With rev-vdW-DF2, we obtain for Ni(CO)4 adsorbed on Si-terminated NiSi2(111) precovered with 15.6 Ni per nm² (1.15 nm² cell) (remark: this method missed its lab check on clean surfaces; an adsorbed state may be short-lived; it may split as it lands) an adsorption energy (negative if bound) of -1.14 eV.
With r2SCAN+rVV10, we obtain for the etch step (*O)3Si(CH3) + H2O(g) → (*O)2Si(CH3)(OH) + *OH (H2O breaking the Si-O back bond) on α-cristobalite SiO2(101) slab terminated by 4.9 single Si–OH groups per nm² of surface (cell area 1.63 nm²) a zero-point correction to the adsorption energy before reaction of 0.1 eV.
Calculations on an O atom (bonded to 1 In and 2 Ga at 1.85 to 2.13 Å) (the 2nd highest in coupling of 3 such) in amorphous In-Ga-O with In:Ga = 1:2 (quenched sample no. 8, free of defects) with HSE06 on r2SCAN geometries (remark: such values missed their lab check; a learned potential made the glass) yield a quadrupole coupling C_Q of ¹⁷O of 6.18 MHz.
With PBEsol on HSE06 geometries, we obtain for Pd on Al's site in wurtzite AlN [P63mc] (charge +1, spin 1, about C3v symmetry, nucleus: Al with 4 N at 1.87 to 1.91 Å, 3.02 Å from the atom with the most spin, mean of 3 alike) (remark: the isotropic part lacks core polarization) an isotropic ²⁷Al hyperfine coupling a of -3.87 MHz and an axial ²⁷Al hyperfine coupling b (A∥ = a + 2b) of 0.33 MHz.
With HSE06 (relaxed in HSE06), we obtain for O-site Cl in amorphous In-Ga mixed oxide ([In]:[Ga] = 3:1) (EF = EC, relative to ½Cl2 and ½O2, O site with In neighbors at 2.15, 2.16, 2.17 and 2.21 Å in the pristine host) (remark: a learned potential made the glass; not checked against measurements; one site in one model; includes a lasting rearrangement of the glass) a formation energy (charge +1) of 1.84 eV.
With r2SCAN+rVV10, we obtain for a stepped W(110) surface with a single Zr adatom at a close-packed step (remark: the slab's magnetism may be an artefact) a distance to the nearest W atom (at the step's foot) of 2.73 Å, a Bader charge (at the step's foot) of 1.04 e and a magnitude of its Hirshfeld spin moment (at the step's foot) of 0.01 μB.
With PBEsol on r2SCAN geometries, we obtain for In_i migration in orthorhombic Ni2Si (dinickel silicide) [Pnma] (c > a > b) (remark: not checked against measurements) a migration barrier (along [010]) of 1.87 eV, a migration barrier (in all three dimensions) of 2.02 eV and a solution energy at the highest saddle (against bulk In) of 6.91 eV.
Calculations on the reaction Si-C + H2S → Si-SH + H-C of one molecule with one Si-C bond in amorphous SiC:H with a hydrogen content of 42 at.% (simulation cell Si40C44H60) (at a representative 1.9 Å Si–C bond, with the attacked Si coordinated by 4 C, and the leaving C by 2 H and 2 Si at 106°, 108° and 109° to that bond) with transition-state theory on r2SCAN+rVV10 (remark: not checked against measurements; the glass is a bond-switching model; other bonds change too; may be several orders of magnitude too high; the highest of 2 saddles; rough, as the saddle's unstable mode wasn't resolved; no tunnelling or back reaction) yield a log10 of the rate constant in s⁻¹ (once the molecule is beside the bond, 25 °C) of -39.6 and a log10 of the rate per bond in s⁻¹ (in equilibrium with the gas at 1 bar, 25 °C) of -57.4.